Within HSE06 + spin-orbit coupling, mobile holes (h⁺) in orthorhombic In₃GaF₆ (space group Fmmm, orthorhombic) is found to have a Seebeck coefficient at 300 K (doping 1e+18 per cm³) of 564 μV/K, a Seebeck coefficient at 300 K (doping 1e+19 per cm³) of 366 μV/K, a Seebeck coefficient at 300 K (doping 1e+20 per cm³) of 170 μV/K and a Seebeck coefficient at 300 K (doping 1e+21 per cm³) of 43 μV/K. LiMgN (space group Pnma) was studied in r2SCAN meta-GGA, where its highest mode slope equals 6.5 cm-1/GPa, its highest mode Gruneisen parameter equals 1.08, its least Gruneisen parameter of modes from 50 cm-1 equals 0.52 and its bulk modulus equals 104 GPa. DyAu2Si2 (space group I4/mmm) was studied in r2SCAN meta-GGA, where its resistivity at 300 K (a) equals 19 μΩ cm and its resistivity at 300 K (c) equals 18 μΩ cm. Within HSE06 hybrid DFT, trigonal Mg₅Te₄S (space group P3m1, trigonal) is found to have an electronic permittivity of 4.78, a refractive index of 2.19, a birefringence of 0.033, a reflectance below the gap of 0.139 and an electronic polarisability of 41.3 Å³ per formula unit. Within r2SCAN meta-GGA, monoclinic Cu₂HgSnTeS₃ (space group Cm, monoclinic) (temp. 300 K) is found to have a lattice thermal conductivity of 1.5 W/(m K), an isotopically pure lattice thermal conductivity of 1.5 W/(m K), a lattice thermal conductivity in 100 nm grains of 0.95 W/(m K), a lattice thermal diffusivity of 0.87 mm²/s, an isochoric heat capacity of 1.67 MJ/(m³ K) and a heat capacity weighted anharmonic linewidth percent of frequency of 3.7. Within r2SCAN meta-GGA, orthorhombic K₂PdO₂ (space group Immm, orthorhombic) is found to have a highest phonon frequency of 604 cm-1, a highest longitudinal phonon frequency at gamma of 604 cm-1, a mean phonon frequency of 243 cm-1, a Debye temperature of the mean phonon frequency of 466 K, a widest phonon gap of 107 cm-1 and a zero point energy of 45.2 meV/atom. Within r²SCAN+rVV10, delta-GaSe is found to have a vibrational free energy (50 K) of 30 meV/atom, a vibrational free energy (100 K) of 25 meV/atom, a vibrational free energy (200 K) of 4 meV/atom, a vibrational free energy (298 K) of -28 meV/atom, a vibrational free energy (600 K) of -168 meV/atom and a vibrational free energy (1000 K) of -414 meV/atom. trigonal Pb₂Bi₂Te₅ (space group P3̄m1, trigonal) was studied in r²SCAN+rVV10 (remark: without LO-TO splitting), where its highest zone-center phonon equals 139 cm⁻¹. Within r²SCAN+rVV10, InAl2As3 (space group Cc) (at 300 K) is found to have a cubic forces at classical thermal displacements percent of harmonic of 17, a four phonon percent of heat carrying phonons scattering of 11 and a tunnelling percent of conductivity of 0.00. Within r²SCAN + spin-orbit coupling, wurtzite InAs (remark: The undoped crystal's own electrons and holes change the coefficient by 10 μV/K or more up to 10¹⁸ per cm³ at 300 K, up to 10¹⁹ at 600 K and up to 10¹⁹ at 900 K, and the second set's often at heavier doping and lower temperature too. Those values, of which some even have their sign reversed, hang on the gap, and on giving electrons and holes the same relaxation time. r2SCAN usually makes a gap too narrow. HSE06 gives these bands a gap of 0.36 eV) is found to have a undoped Seebeck coefficient (300 K) of -173 μV/K, a undoped Seebeck coefficient (600 K) of -120 μV/K and a undoped Seebeck coefficient (900 K) of -104 μV/K. Bi4Te3Se3 (space group Cm) (at 300 K) was studied in r²SCAN+rVV10, where its lattice thermal conductivity (a) equals 0.61 W/(m K), its lattice thermal conductivity (b) equals 2.1 W/(m K) and its lattice thermal conductivity (c) equals 2.0 W/(m K). Within HSE06 + spin-orbit coupling, conduction electrons in tetragonal CaMoO₄ (space group I4₁/amd, tetragonal) is found to have a Seebeck coefficient at 300 K (doping 1e+18 per cm³) of -514 μV/K, a Seebeck coefficient at 300 K (doping 1e+19 per cm³) of -318 μV/K, a Seebeck coefficient at 300 K (doping 1e+20 per cm³) of -139 μV/K and a Seebeck coefficient at 300 K (doping 1e+21 per cm³) of -37 μV/K. Within HSE06 hybrid DFT, mobile holes (h⁺) in orthorhombic Tb₂SnS₅ (space group Pbam, orthorhombic) is found to have a Seebeck coefficient at 300 K (doping 1e+18 per cm³) of 542 μV/K, a Seebeck coefficient at 300 K (doping 1e+19 per cm³) of 346 μV/K, a Seebeck coefficient at 300 K (doping 1e+20 per cm³) of 166 μV/K and a Seebeck coefficient at 300 K (doping 1e+21 per cm³) of 66 μV/K. TbFeC2 (space group Amm2) was studied in r2SCAN meta-GGA (remark: 4f levels left out), where its calculated band gap equals 0.00 eV. hexagonal Ba₂Mg₂As₂O (space group P6₃/mmc, hexagonal) (temp. 600 K) was studied in r²SCAN+rVV10, where its lattice thermal conductivity equals 1.9 W/(m K), its isotopically pure lattice thermal conductivity equals 1.9 W/(m K), its lattice thermal conductivity in 100 nm grains equals 1.5 W/(m K), its lattice thermal diffusivity equals 1.1 mm²/s, its isochoric heat capacity equals 1.64 MJ/(m³ K) and its heat capacity weighted anharmonic linewidth percent of frequency equals 3.1. Within r2SCAN meta-GGA, orthorhombic GeRuSe (space group Pmn2₁, orthorhombic) (remark: signs depend on the cell's orientation) is found to have an ions' part of the Pockels coefficient (r33) of 0.88 pm/V, an ions' part of the Pockels coefficient (r51) of 1.48 pm/V, an ions' part of the Pockels coefficient (r13) of 0.51 pm/V, an ions' part of the Pockels coefficient (r42) of 0.58 pm/V and an ions' part of the Pockels coefficient (r23) of 0.54 pm/V. Within r²SCAN + spin-orbit coupling, mobile holes (h⁺) in tetragonal Cd₂GeSiP₄ (space group I4̄, tetragonal) is found to have a highest power factor over relaxation time (300 K) of 18 ×10¹⁰ W/(m K² s), a highest power factor over relaxation time (600 K) of 49 ×10¹⁰ W/(m K² s) and a highest power factor over relaxation time (900 K) of 72 ×10¹⁰ W/(m K² s). Within r2SCAN meta-GGA, SrVHO2 (space group P4/mmm) is found to have a rms displacement at 298 K (H, c) of 0.108 Å and a rms displacement at 298 K (H, perpendicular to c) of 0.164 Å. Mobile holes (h⁺) in orthorhombic AgTaO₃ was studied in HSE06 + spin-orbit coupling, where its Seebeck coefficient at 900 K (doping 1e+18 per cm³) equals 886 μV/K, its Seebeck coefficient at 900 K (doping 1e+19 per cm³) equals 688 μV/K, its Seebeck coefficient at 900 K (doping 1e+20 per cm³) equals 490 μV/K and its Seebeck coefficient at 900 K (doping 1e+21 per cm³) equals 293 μV/K. Within r²SCAN + spin-orbit coupling, electrons in SrAgTeF (space group P4/nmm) is found to have a Seebeck coefficient at 900 K (doping 1e+18 per cm³) of -473 μV/K, a Seebeck coefficient at 900 K (doping 1e+19 per cm³) of -279 μV/K and a Seebeck coefficient at 900 K (doping 1e+20 per cm³) of -116 μV/K. Within r²SCAN+U, maricite-type NaFePO₄ (temp. 600 K) is found to have a frequency below which heat is carried (50%) of 78 cm-1 and a frequency below which heat is carried (90%) of 254 cm-1. Within r2SCAN meta-GGA, orthorhombic PbLa₃VO₈ (space group Cmcm, orthorhombic) (temp. 600 K) is found to have a lattice thermal conductivity within one 100 nm grain (a) of 1.6 W/(m K), a lattice thermal conductivity within one 100 nm grain (b) of 0.79 W/(m K) and a lattice thermal conductivity within one 100 nm grain (c) of 1.5 W/(m K). Li3FeN2 (space group Ibam) (at 600 K) was studied in r2SCAN meta-GGA, where its median free path (heat carriers) equals 5.7 nm, its median speed (heat carriers) equals 5.4 km/s and its median lifetime (heat carriers) equals 1.1 ps. Within r²SCAN+rVV10, orthorhombic Ca₄AsNTe (space group Cmcm, orthorhombic) is found to have a mean phonon frequency (Ca) of 179 cm-1, a mean phonon frequency (As) of 115 cm-1, a mean phonon frequency (N) of 405 cm-1 and a mean phonon frequency (Te) of 97 cm-1. Within r²SCAN + spin-orbit coupling, electrons in ZnB4O7 (space group Cmcm) is found to have a Seebeck coefficient at 300 K (doping 1e+18 per cm³) of -444 μV/K, a Seebeck coefficient at 300 K (doping 1e+19 per cm³) of -251 μV/K, a Seebeck coefficient at 300 K (doping 1e+20 per cm³) of -92 μV/K and a Seebeck coefficient at 300 K (doping 1e+21 per cm³) of -26 μV/K. Mobile holes (h⁺) in hexagonal Ba₃(BO₃)P (space group P6₃/mmc, hexagonal) was studied in HSE06 + spin-orbit coupling, where its Seebeck coefficient at 600 K (doping 1e+18 per cm³) equals 691 μV/K, its Seebeck coefficient at 600 K (doping 1e+19 per cm³) equals 492 μV/K, its Seebeck coefficient at 600 K (doping 1e+20 per cm³) equals 293 μV/K and its Seebeck coefficient at 600 K (doping 1e+21 per cm³) equals 87 μV/K. Ba2MgAsP (space group Cmc21) was studied in r²SCAN + spin-orbit coupling (remark: The undoped crystal's own electrons and holes change the coefficient by 10 μV/K or more up to 10¹⁸ per cm³ at 900 K, and the second set's often at heavier doping and lower temperature too. Those values hang on the gap, and on giving electrons and holes the same relaxation time. r2SCAN usually makes a gap too narrow. HSE06 gives these bands a gap of 1.37 eV), where its undoped conductivity over relaxation time (600 K) equals 9.1e-05 ×10¹⁸ per Ω m s and its undoped conductivity over relaxation time (900 K) equals 0.0060 ×10¹⁸ per Ω m s. Within r2SCAN meta-GGA, YNi2Ge2 (space group I4/mmm) is found to have a percent change of axes for 1 percent of volume (a) of 0.34 and a percent change of axes for 1 percent of volume (c) of 0.32. monoclinic Mn₂CrSe₆ (space group C2/m, monoclinic) (temp. 300 K) was studied in r²SCAN+rVV10 (remark: metallic, and in good metals electrons carry most of the heat; the lattice part leaves out scattering by electrons, so may be too high), where its lattice thermal conductivity (a) equals 8.2 W/(m K), its lattice thermal conductivity (b) equals 18 W/(m K) and its lattice thermal conductivity (c) equals 6.9 W/(m K). Within r2SCAN meta-GGA, δ-Ni₂Al₃ (space group P3̄m1, trigonal) is found to have a rms displacement at 298 K (Ni, c) of 0.061 Å, a rms displacement at 298 K (Ni, perpendicular to c) of 0.065 Å, a rms displacement at 298 K (Al, c) of 0.074 Å and a rms displacement at 298 K (Al, perpendicular to c) of 0.073 Å. trigonal PbB₂O₃F₂ (space group P31m, trigonal) (temp. 300 K) was studied in r2SCAN meta-GGA, where its lattice thermal conductivity equals 8.8 W/(m K), its isotopically pure lattice thermal conductivity equals 8.9 W/(m K), its lattice thermal conductivity in 100 nm grains equals 5.3 W/(m K), its lattice thermal diffusivity equals 3.6 mm²/s, its isochoric heat capacity equals 2.42 MJ/(m³ K) and its heat capacity weighted anharmonic linewidth percent of frequency equals 1.2. tetragonal CuZn₂AlS₄ (space group I4̄2m, tetragonal) was studied in r2SCAN meta-GGA, where its largest longitudinal e equals 0.17 C/m², its largest longitudinal d equals 1.7 pC/N, its largest shear d equals 3.1 pC/N, its size of hydrostatic d equals 0.0 pC/N, its largest longitudinal g equals 23.0 mV m/N and its largest thickness coupling k2 equals 0.3 %.